DFT results

1. gaseous PMe2(NHMe)⁺, doublet, cation of: dimethyl(methylamino)phosphine: ωB97X-D3(BJ) Hirshfeld charge on the P atom 0.43 e, Hirshfeld charge on each methyl ligand 0.15 e, Hirshfeld charge on the methylamido ligand 0.26 e, Hirshfeld spin population on the P atom 0.55, Hirshfeld spin population on each methyl ligand 0.08, Hirshfeld spin population on the methylamido ligand 0.28
2. gaseous POBr⁺, doublet, cation of: bromooxophosphorus: ωB97X-D3(BJ) Hirshfeld charge on the P atom 0.73 e, Hirshfeld charge on the O atom -0.10 e, Hirshfeld charge on the Br atom 0.38 e, Hirshfeld spin population on the P atom 0.43, Hirshfeld spin population on the O atom 0.27, Hirshfeld spin population on the Br atom 0.30
3. gaseous PH⁻, doublet, anion of: phosphorus monohydride: ωB97X-D3(BJ) Hirshfeld charge on the P atom -0.89 e, Hirshfeld charge on the H atom -0.11 e, Hirshfeld spin population on the P atom 0.96, Hirshfeld spin population on the H atom 0.04
4. gaseous POF2, name: difluorooxophosphorus: ωB97X-D3(BJ) Hirshfeld charge on the P atom 0.52 e, Hirshfeld charge on the O atom -0.32 e, Hirshfeld charge on each F atom -0.10 e, Hirshfeld spin population on the P atom 0.59, Hirshfeld spin population on the O atom 0.24, Hirshfeld spin population on each F atom 0.09
5. gaseous PCl2(OEt)⁺, doublet, cation of: dichloro(ethoxy)phosphine: ωB97X-D3(BJ) Hirshfeld charge on the P atom 0.51 e, least positive Hirshfeld charge on one Cl atom 0.14 e, most positive Hirshfeld charge on one Cl atom 0.16 e, Hirshfeld charge on the ethoxo ligand 0.20 e, Hirshfeld spin population on the P atom 0.54, lowest Hirshfeld spin population on one Cl atom 0.15
6. gaseous PCl2(NEtMe)⁺, doublet, cation of: dichloro(ethylmethylamino)phosphine: ωB97X-D3(BJ) (remark: the ion is at best metastable) Hirshfeld charge on the P atom 0.40 e, Hirshfeld charge on each Cl atom 0.10 e, Hirshfeld charge on the ethylmethylamido ligand 0.40 e, Hirshfeld spin population on the P atom 0.38, Hirshfeld spin population on each Cl atom 0.10, Hirshfeld spin population on the ethylmethylamido ligand 0.40
7. gaseous PH2Et, name: ethylphosphine: ωB97X-D3(BJ) Hirshfeld charge on the P atom 0.04 e, Hirshfeld charge on each lone H on the central P -0.01 e, Hirshfeld charge on the ethyl ligand -0.03 e
8. gaseous PO2Cl, name: chlorodioxophosphorus: ωB97X-D3(BJ) Hirshfeld charge on the P atom 0.58 e, Hirshfeld charge on each O atom -0.31 e, Hirshfeld charge on the Cl atom 0.04 e
9. gaseous PCl2(NHMe)⁺, doublet, cation of: dichloro(methylamino)phosphine: ωB97X-D3(BJ) Hirshfeld charge on the P atom 0.45 e, Hirshfeld charge on each Cl atom 0.13 e, Hirshfeld charge on the methylamido ligand 0.30 e, Hirshfeld spin population on the P atom 0.47, Hirshfeld spin population on each Cl atom 0.14, Hirshfeld spin population on the methylamido ligand 0.28
10. gaseous PH2(iPr)⁺, doublet, cation of: isopropylphosphine: ωB97X-D3(BJ) Hirshfeld charge on the P atom 0.51 e, Hirshfeld charge on each lone H on the central P 0.09 e, Hirshfeld charge on the isopropyl ligand 0.32 e, Hirshfeld spin population on the P atom 0.79, Hirshfeld spin population on each lone H on the central P 0.04, Hirshfeld spin population on the isopropyl ligand 0.14